Simulation summary

Within rev-vdW-DF2, the band of the antisymmetric N-H stretch of NH2 bonded to Si (4 modes per cell) at the reacting site before the step N-H* + MoO2Cl2 → N-MoO2Cl* + HCl on Si(100)-(2×1) surface made up of H–Si–Si–NH2 dimers with all NH2 groups on one side of the row (1.2 nm² cell) is found to have an intensity-weighted band centre (harmonic) of 3455 1/cm.

Within r2SCAN, C on the Si site complexed with interstitial O in quartz (silicon dioxide) (P3_221) (charge 0, C1 symmetry, local vibrational mode: the 4th highest of 5, in a phonon gap) (remark: its lab check passed, but had no case like this) is found to have an ω_harm of 930 1/cm, a harmonic frequency with ¹³C substituted for ¹²C at the defect C atom of 922 1/cm and a ¹⁸O-labelled mode wavenumber in the harmonic approximation (label replacing the ¹⁶O of the defect) of 928 1/cm.

Within HSE06 at r2SCAN's lattice, F on the O site complexed with H in an interstitial position in α-aluminum oxide (charge -2, C1 symmetry, local vibrational mode: the 3rd highest of 3, a bend or wag of H across its bonds to Al and Al) is found to have a harmonic frequency calculated in the 80-atom host supercell with one k-point of 990 1/cm.

The band of the Si-N stretch of NH2 bonded to Si (mixed with the motion of the slab's own bonds; 3 modes per cell) at the reacting site before the step N-H* + Hf(NEtMe)4 → N-Hf(NEtMe)3* + HNEtMe on (0001) face of beta-Si3N4 carrying 6.0 NH2 sites and 6.0 NH sites per nm² (1.5 nm² cell) was studied in rev-vdW-DF2 (remark: such values missed their lab check in r2SCAN+rVV10), where its intensity-weighted band centre (harmonic) equals 807 1/cm.